DFT results

Calculations on Rh5PtNi4 (space group P3m1) (ε_[0001] = -3.6%, uniaxial) with HSE06 (remark: doubtful: the cells may be in different spin or electronic states, so their differences needn't come from the stated change) yield a density of states within about 0.2 eV of the Fermi level of 0.396 states/eV per atom, a spin polarisation near the Fermi level of -21.90 %, a largest spin moment on one atom of 1.459 μB, an energy relative to the unstrained cell of 5.732 meV/atom and a uniaxial stress, positive in tension of -9.716 GPa.
With LDA, we obtain for VCo6Ge (space group P4/mmm) ((001) plane strained biaxially by -0.5%) a density of states within about 0.2 eV of the Fermi level of 1.401 states/eV per atom, a spin polarisation near the Fermi level of -18.81 % and a largest spin moment on one atom of 1.217 μB.
Calculations on CdTlSbS (space group R3m) with PBEsol yield a density of states within about 0.2 eV of the Fermi level of 0.079 states/eV per atom, a shear modulus (Hill average) of 14.50 GPa, a Young's modulus (Hill average) of 39.17 GPa, an elastic constant C11 of 68.05 GPa, an elastic constant C12 of 35.03 GPa and an elastic constant C13 of 28.49 GPa.
Calculations on TaPd6Al (space group P4/mmm) with HSE06 yield a density of states within about 0.2 eV of the Fermi level of 0.108 states/eV per atom.
With revTPSS, we obtain for beta-dichromium nitride (-2.4% strain along the [0001] axis, no transverse cell relaxation) a density of states within about 0.2 eV of the Fermi level of 0.989 states/eV per atom.
With r2SCAN, we obtain for Co4PtPd3 (space group R3m) a density of states within about 0.2 eV of the Fermi level of 0.875 states/eV per atom, a spin polarisation near the Fermi level of -63.71 % and a largest spin moment on one atom of 2.084 μB.
With PBEsol, we obtain for RhCo5Ir3 (space group Imm2) (remark: doubtful) a density of states within about 0.2 eV of the Fermi level of 1.349 states/eV per atom, a spin polarisation near the Fermi level of 0.07 % and a largest spin moment on one atom of 0.952 μB.
Calculations on Ta7Co (space group Pm-3) with LDA yield a density of states within about 0.2 eV of the Fermi level of 1.022 states/eV per atom.
With r2SCAN, we obtain for SrAuSi2 (space group Cmcm) (on the lattice of SrPdSi2) a density of states within about 0.2 eV of the Fermi level of 0.323 states/eV per atom.
Calculations on Sn4Si2TeSe (space group P-6m2) with HSE06 yield a density of states within about 0.2 eV of the Fermi level of 0.349 states/eV per atom.
With vdW-DF3-opt2, we obtain for Ni2CuIn4 (space group R-3m) a density of states within about 0.2 eV of the Fermi level of 0.514 states/eV per atom.
Calculations on SrMn3O4 (space group Cmmm) with r²SCAN+rVV10 yield a density of states within about 0.2 eV of the Fermi level of 0.279 states/eV per atom, a spin polarisation near the Fermi level of -8.01 % and a largest spin moment on one atom of 3.787 μB.
With vdW-DF-C09, we obtain for Fe7Pd (space group Pmmm) a density of states within about 0.2 eV of the Fermi level of 1.007 states/eV per atom, a spin polarisation near the Fermi level of -12.39 % and a largest spin moment on one atom of 2.712 μB.
With SCAN+rVV10, we obtain for Pd8Al (space group I4/mmm) a density of states within about 0.2 eV of the Fermi level of 1.040 states/eV per atom.
Calculations on V3Cr3Ge2 (space group Pmm2) (+1.5% shear deformation between [010] and [001]) with r2SCAN yield a density of states within about 0.2 eV of the Fermi level of 0.458 states/eV per atom, an energy relative to the unstrained cell of 1.013 meV/atom and a shear stress of 1.745 GPa.
With LDA, we obtain for In2BiTe (space group R-3m) a density of states within about 0.2 eV of the Fermi level of 0.360 states/eV per atom and a mean Fermi velocity of 10.37 10⁵ m/s.
With GFN1-xTB (tight binding), we obtain for Ge3SiC2 (space group Cm) a density of states within about 0.2 eV of the Fermi level of 0.065 states/eV per atom, a shear modulus (Hill average) of 57.47 GPa, a Young's modulus (Hill average) of 146.9 GPa, a Poisson's ratio (Hill average) of 0.278, a longitudinal speed of sound in a polycrystal of 6.306 km/s and a transverse speed of sound in a polycrystal of 3.497 km/s.
Calculations on Ta3Hg (space group Pm-3n) with HSE06 (remark: doubtful) yield a density of states within about 0.2 eV of the Fermi level of 1.123 states/eV per atom.
Calculations on K2TaBr6 (space group Fm-3m) (ε_[110] = -1.2%, uniaxial) with HSE06 (remark: doubtful: the cells may be in different spin or electronic states, so their differences needn't come from the stated change) yield a density of states within about 0.2 eV of the Fermi level of 0.523 states/eV per atom, an energy relative to the unstrained cell of -4.851 meV/atom and a uniaxial stress, positive in tension of -0.245 GPa.
With PBEsol, we obtain for SnSi8C (space group R3m) a density of states within about 0.2 eV of the Fermi level of 0.108 states/eV per atom.
Calculations on Cu6InSn (space group P-6m2) (+1.5% biaxial strain in the (0001) plane) with PBEsol yield a density of states within about 0.2 eV of the Fermi level of 0.310 states/eV per atom, an energy relative to the unstrained cell of 3.146 meV/atom and a mean in-plane stress, positive in tension of 2.571 GPa.
With vdW-DF2, we obtain for CoIr4Zn (space group P4/mmm) a density of states within about 0.2 eV of the Fermi level of 0.976 states/eV per atom, a spin polarisation near the Fermi level of 2.18 % and a largest spin moment on one atom of 1.233 μB.
With r2SCAN, we obtain for V5Te4 (space group I4/m) (+0.75% shear strain between [001] and [110]) (remark: doubtful: the cells may be in different spin or electronic states, so their differences needn't come from the stated change) a density of states within about 0.2 eV of the Fermi level of 0.411 states/eV per atom, a spin polarisation near the Fermi level of -18.12 % and a largest spin moment on one atom of 1.676 μB.
With WC, we obtain for Sc2TiIn (space group P4/mmm) (on the lattice of Sc2ZrIn) a density of states within about 0.2 eV of the Fermi level of 1.278 states/eV per atom and a mean Fermi velocity of 2.608 10⁵ m/s.